[HSE06 on r²SCAN+rVV10 geometries] CaO in the rock-salt structure with Sr occupying 1 of the 16 Ca sites in the cell, stress-free, space group Im-3m (remark: not checked against measurements): calculated band-gap energy = 5.3 eV
[HSE06 on r²SCAN geometries] amorphous oxide of In and Zn in the atomic ratio 2:1, In atom (bonded to 6 O at 2.13 to 2.35 Å) (the higher in coupling of 2 such), pristine, quenched model 3 (remark: such values missed their lab check, which had only other elements; a learned potential made the glass): quadrupole coupling constant C_Q of ¹¹⁵In = -83 MHz
[HSE06] interstitial H near the interface of SiO2 on Si0.75Ge0.25(001) strained to Si, 0.9 Å into the amorphous SiO2 from interface 2, bonded to 1 O at charge +1, bonded to 1 Si at charge -1 (remark: one site in one model; shallow levels aren't counted; its rebonding leaves an atom further out short of a bond; a lower state of another sort isn't counted): equilibrium charge state with EF = E_VBM of Si0.75Ge0.25 = 1 e, favored charge state under n-type-limit conditions, EF = EC of Si0.75Ge0.25 = -1 e
[HSE06 ΔSCF] Al2O3 (amorphous) on In2O3(001) (bixbyite), O atom (bonded to 2 Al at 1.84 to 1.96 Å and 1 In at 2.21 Å; 2.0 Å from the defect's centre; 0.5 Å into the amorphous Al2O3 from the interface) at an O vacancy (charge 0; 0.1 Å into the amorphous Al2O3 from the interface) in a stack (remark: atoms' shifts narrowly missed their lab check; one small model of the interface; includes a wider rearrangement of the stack): defect-induced shift in the O 1s binding energy of the same atom = 0.81 eV
[r²SCAN-D4/SMD//B3LYP-D4] the aqueous cleavage of the Si-O bond of Si(OSiH3)3-OSiH3 (a cluster model of SiO2) by HF2⁻ with NH4⁺, 3 further explicit waters, etchant at 1 mol/L, its parts already together, an alternative to the lowest path found, associative path (remark: this method missed its lab check): largest free energy barrier at 25 °C measured from the reactants or any preceding minimum = 54.7 kJ/mol
[rev-vdW-DF2 on r²SCAN+rVV10 geometries] Ca adatom on a free-standing 1T-HfS2 monolayer with a nearest-neighbour S divacancy across the layer, one vacancy in the top and one in the bottom face (remark: the same calculation in r2SCAN+rVV10 missed its lab check): binding strength at the deepest site, measured from the isolated atom (positive if bound) = 2.94 eV, ETS − E_free atom for penetration through the sheet = -1.14 eV, energy of the most strongly bound site measured from the adatom state on the pristine sheet = 0.52 eV, ΔETS for passing through the sheet (ref. adatom on pristine sheet) = 2.32 eV
[HSE06] interstitial H inside the layer in free-standing monolayer GaS (remark: not checked against measurements): binding energy of the free neutral atom to the sheet (positive if bound) = 0.58 eV
[DD-PBE0] interstitial H in amorphous In-Sb-O with an In/Sb atomic ratio of 5/1, averaged across sites, EF at the CBM, relative to half the H2 energy (remark: a learned potential made the glass; not checked against measurements): defect formation energy, q = +1 = -0.96 eV, formation energy in charge state -1 (hydride configurations only for charge -1) = 1.35 eV
[LAK with a full core hole on r²SCAN geometries] amorphous Ga-Zn oxide (Ga:Zn = 1:2), O atom (neighbours Ga at 1.84 Å (which has 4 O), Ga at 1.84 Å (4 O), Ga at 1.96 Å (5 O)), defect-free, quenched sample 4, 1 eV broadening, energy scale calibrated to ZnO's measured peak (remark: not checked against measurements; a learned potential made the glass): O K-edge XAS peak cross-section (1st of 4 peaks) = 1.18 Mb, absolute height of the 2nd of 4 peaks in the oxygen K-edge absorption spectrum = 0.69 Mb, O K-edge NEXAFS cross section at the 3rd of 4 maxima = 0.61 Mb, O K-edge absorption cross section at the 4th of 4 peaks = 0.60 Mb
[G0W0@ωB97X-D3(BJ)//ωB97X-D3(BJ)] gaseous InMe(NH2), name: amido(methyl)indium (remark: not checked against measurements): negative of the energy of occupied level 1 relative to vacuum, counted from the highest, degenerate levels grouped = 7.4 eV, negative of the energy of occupied level 2 relative to vacuum, counted from the highest, degenerate levels grouped = 9.0 eV, negative of the energy of occupied level 3 relative to vacuum, counted from the highest, degenerate levels grouped = 10.0 eV, negative of the energy of occupied level 4 relative to vacuum, counted from the highest, degenerate levels grouped = 10.7 eV, negative of the energy of occupied level 5 relative to vacuum, counted from the highest, degenerate levels grouped = 13.3 eV, negative of the energy of occupied level 6 relative to vacuum, counted from the highest, degenerate levels grouped = 13.9 eV
[r2SCAN] diffusion of the interstitial F along the coincidence interface of Si-terminated CoSi2(111) with β-Si3N4(0001), 4:1 surface unit cells, twist angle 0°, in-plane strain in Si3N4 of -1.2% and -1.2% (remark: this method missed its lab check; an idealized interface; some host atoms leave their sites in the lowest form; depends on the coverage, as the cell is narrow): point-defect segregation energy from bulk CoSi2 (negative if exothermic) = -1.82 eV
[HSE06 on r²SCAN+rVV10 geometries] wurtzite ZnS doped with 41.7% Cd on the cation sites, zero pressure, single Zn28Cd20S48 SQS realization, lowest switching path found with all atoms free to move independently, 48 f.u. (remark: not checked against measurements): barrier height for polarization switching = 63.6 meV per formula unit
[r²SCAN+rVV10 on rev-vdW-DF2 geometries] clean Ta-terminated θ-TaN(0001), ordered monolayer of the phosphonic acid C4H11O3P (R-PO(OH)2 → RPO3H* + ½ H2, R = butyl), areal density 4.48 nm⁻², 1-molecule supercell (remark: not checked against measurements; the uncoated surface has a lower, rebuilt form): energy of reaction per attached molecule starting from the unfunctionalised substrate and the gas (negative if downhill) = -3.53 eV
[r²SCAN+rVV10] Hf-doped wurtzite Al0.75Sc0.25N with Hf on 6.25% of cation sites and charge-compensating vacancies on 2.08% of cation sites, uniform switching path through layered-hexagonal, (0001) film, ε_biax = 0%, one quasirandom Al32Sc12Hf3N48 cell (remark: not checked against measurements): barrier height for polarization switching = 198.6 meV per formula unit, total energy change on polarization reversal with the dopant configuration frozen = 9.5 meV per formula unit, Ps along c (ΔP/2) = 101.8 μC/cm2
[PBEsol ΔSCF on r²SCAN+rVV10 geometries] fluorinated ZnO(10-10) surface of wurtzite, 11.9 F per nm², C atom (bonded to H and 2 C; one of 5 alike) of intact adsorbed aniline, coverage 0.75 × 10¹⁴ cm⁻² (remark: not checked against measurements; the surface is metastable, as it has a lower form; a bond of the surface opens): C 1s binding energy shift referenced to the C bonded to H and 2 C in gas-phase C6H5NH2, average of 5 such atoms = 0.75 eV
[HSE06 ΔSCF on r²SCAN+rVV10 geometries] α-cristobalite-type SiO2(101) with a surface OCH3 concentration of 4.9 × 10¹⁸ m⁻², N atom (in NH2; bonded to 2 H, and to C of the surface; accepting an H bond from O, donating an H bond to O) of reacted NH3 (split into CH5N (with CH3 from the slab, with no bond to the surface) and H (on O)), coverage 0.61 × 10¹⁴ cm⁻² (remark: its lab check passed, but had no case like this; other products may be lower): N 1s core ionization energy (relative to the vacuum level of the surface with no adsorbate, calibrated using one experimental peak) = 404.42 eV
[ωB97X-D3(BJ)] initial complex formed between Zn(C2H5)(NH2) and NH3 in the gas phase before protolytic cleavage to Zn(NH2)2 and C2H6, spin multiplicity 1: H–C distance (bond formed in the reaction) = 3.38 Å, Mayer bond order (MBO) of the H–C bond created during the reaction = 0.00
[transition-state theory on rev-vdW-DF2//r²SCAN+rVV10] OH-covered a-InGaZnO4 with 6.9 OH sites per nm², reaction O-H* + GaEt3 → O-GaEt2* + C2H6 (first ligand exchange), A_cell = 1.16 nm² (remark: r2SCAN+rVV10 missed its lab check on barriers; one patch of a glass that a learned potential made): log10(kf/s⁻¹) at 100 °C starting from the adsorbed pre-reaction complex = 7.3, log10(kf/s⁻¹) at 200 °C starting from the adsorbed pre-reaction complex = 8.4, log10(kf/s⁻¹) at 300 °C starting from the adsorbed pre-reaction complex = 9.1, log10(kf/s⁻¹) at 400 °C starting from the adsorbed pre-reaction complex = 9.6
[HSE06] ZrHfO4 (Pc, no. 7), pair made of a Ti dopant on a Hf site and a H interstitial (Ti_Hf–H_i), polar orthorhombic phase, Hf and Zr in alternate (001) planes, charge -3, spin 1, about C1 symmetry, nucleus: Hf with 7 O at 2.04 to 2.28 Å, 3.53 Å from the atom with the most spin (remark: hardly checked against measurements for such a metal; the isotropic part lacks core polarization): ¹⁷⁷Hf principal hyperfine coupling constant (smallest in magnitude) = 2.15 MHz, principal component of A(¹⁷⁷Hf) with the second-largest magnitude = 2.33 MHz, ¹⁷⁷Hf principal hyperfine coupling constant (largest in magnitude) = 2.64 MHz
[optB88-vdW//rev-vdW-DF2] reaction Al(CH3CH(CH2)CH3)3* → Al(CH3CH(CH2)CH3)2* + CH3CH(CH2)CH3* on Al-terminated θ-CuAl2(001) precovered with 1.6 dmap per nm², 1.83 nm² cell, dmap: 1-dimethylamino-2-propoxide (remark: the same calculation in rev-vdW-DF2 missed its lab check on clean surfaces' barriers; the layer rearranges into a higher form than its reference, and a lower one may exist; an adsorbed state may be short-lived; it may split as it lands; the surface itself rearranges): reaction barrier measured from the adsorbed reactant = 0.47 eV
[HSE06] InAl3As4 (P-43m), Se on As's site, an ordered alloy, with the pure elements as reservoirs (remark: not checked against measurements): formation energy with the Fermi level at midgap = -0.28 eV, q minimizing the formation energy E_f(q) at EF = Eg/2 above the VBM = 1 e, defect formation energy of the +1 charge state for EF at the valence band edge = -1.35 eV
[LAK on r²SCAN geometries] amorphous oxide of In and Ga in the atomic ratio 3:1, In atom (bonded to 6 O; 2.56 Å from the defect) at interstitial H (charge -1; as a hydroxyl; nearest metals In at 2.4 Å, Ga at 2.6 Å, In at 2.6 Å, In at 2.7 Å and In at 2.8 Å) (remark: such values missed their lab check, which had only other elements; a learned potential made the glass; it may ionize in a larger cell; metals trap two of the electrons, and in HSE06 such forms are almost never as stable as charge +1): quadrupole coupling constant C_Q of ¹¹⁵In = 111 MHz
[rev-vdW-DF2] HMe-amd adsorbed on Al/Ru-terminated RuAl(110), HMe-amd: N,N'-dimethylacetamidine: shortest N–Al bond length between adsorbate and surface = 2.01 Å, shortest N–Ru bond length between adsorbate and surface = 2.18 Å, shortest C–Ru bond length between adsorbate and surface = 2.13 Å, longest C-N bond length in the adsorbate = 1.49 Å, intra-adsorbate C–C bond length = 1.52 Å
[r²SCAN-D4//rev-vdW-DF2] solid Ni(tBu-dad)2, molecular crystal, space group P21/c (remark: the same calculation in rev-vdW-DF2 missed its lab check on differences between like compounds; melting and decomposition are ignored; this method overstates metal-organics' vapor pressures, on average over tenfold): log10 of the 25 °C saturation vapor pressure in Pa = -2.6, log10 of the 125 °C saturation vapor pressure in Pa = 2.3, log10 of the 175 °C saturation vapor pressure in Pa = 3.8, log10 of the 225 °C saturation vapor pressure in Pa = 5.1, T_sub(P_vap = 1 Torr) = 395 K
[r²SCAN with a full core hole] amorphous In-Ga-Zn-O (In:Ga:Zn = 1:4:1), O atom (neighbours Ga at 1.85 Å (which has 4 O), Zn at 1.89 Å (4 O), In at 2.05 Å (5 O); 3.82 Å from the defect) at an O vacancy (charge +2; the missing O was bonded to 1 In and 2 Ga; nearest metals Ga at 1.7 Å, Ga at 2.1 Å, In at 2.8 Å, Zn at 3.0 Å and Ga at 3.4 Å) (remark: such values missed their lab check; a learned potential made the glass): O K-edge XANES onset shift (same atom, with defect minus without) = -0.92 eV, O K-edge NEXAFS centroid shift referenced to the same atom without the defect = 0.08 eV
[ωB97M-V/SMD//B3LYP-D4 with 12 explicit outer waters plus a DLPNO-CCSD(T) correction found without them] [Ti(PO4)(OH)3(H2O)]²⁻(aq) + H3PO4(aq) ⇌ [Ti(HPO4)2(OH)2(H2O)]²⁻(aq) + H2O, ligand, in any protonation state: phosphate (remark: not checked against measurements, and ωB97M-V/SMD's mean absolute error on binding constants is 2.5 log units): log K at 25 °C = 7.4
[RPBE on r²SCAN geometries] HfN (Fm-3m, no. 225), Ir dopant on a N site (IrN), rich limits from the elemental reference phases or the onset of spontaneous vacancy formation, neglecting secondary compound phases (remark: not checked against measurements): solution energy of Ir under Hf-rich conditions, relative to bulk Ir = 3.19 eV, solution energy of Ir under N-rich conditions, relative to bulk Ir = 3.96 eV
[r2SCAN] amorphous oxide of In and Zn in the atomic ratio 1:3, Zn atom (neighbours O at 1.88, 1.90 and 1.93 Å; nearest metal Zn at 2.95 Å; 2.45 Å from the defect) at an O vacancy (charge +2; the missing O was bonded to 4 Zn; nearest metals Zn at 1.9 Å, Zn at 2.1 Å, Zn at 2.4 Å, Zn at 2.9 Å and Zn at 2.9 Å) (remark: such values missed their lab check; a learned potential made the glass): electric quadrupole interaction constant C_Q(⁶⁷Zn) = 51.9 MHz, electric-field-gradient (EFG) asymmetry η = 0.33
[r²SCAN on a learned potential's geometries] one additional Cl atom incorporated in an amorphous Ru72B28 matrix, averaged over cells (remark: a learned potential made the glass; too high, as those sites weren't relaxed in DFT): median relative site energy vs. the most stable site, other sites only = 2.48 eV
[r²SCAN+rVV10] hydrogenated amorphous silicon carbonitride (SiCN:H) with 21% H (modelled as Si46N32C26H28), one NH3 molecule, at one cell's bottleneck, in a ring of 10 Si, 6 C and 4 N atoms, centred 1.79 Å from the nearest atom of the undisturbed glass, closest contact H to N 1.85 Å, at the transition state (remark: the glass is a bond-switching model; for the intact gas, which may also react with the glass): 7th highest harmonic frequency of the guest (host atoms fixed) = 430 cm⁻¹, 8th highest harmonic frequency of the guest (host atoms fixed) = 390 cm⁻¹, 9th highest harmonic frequency of the guest (host atoms fixed) = 320 cm⁻¹, 10th highest harmonic frequency of the guest (host atoms fixed) = 250 cm⁻¹, 11th highest harmonic frequency of the guest (host atoms fixed) = 140 cm⁻¹
[optB88-vdW//rev-vdW-DF2] Ti(CH3NCH2)(N(CH3)2)3 adsorbed on Si/Ti-terminated C54-TiSi2(131) (axes a < b < c) (remark: the same calculation in rev-vdW-DF2 missed its lab check): formation energy referenced to solid Ti and gas-phase CH4, NH3 and H2 = 2.49 eV
[ωB97M-V/SMD//B3LYP-D4] wet-etch intermediate for aqueous NH3-aided hydrolytic cleavage of the Si-Ge bond in SiH(GeH3)2-GeH3, a cluster model of SiGe, 3 further explicit waters, etchant at 1 mol/L, direct path with no adduct; at this point: with the bond broken and a new group on the center: partial charge on the central Si from IAO population analysis = 0.74 e, IAO atomic charge on the departing Ge atom = -0.37 e, Wiberg bond index of the newly formed Si–O bond = 0.75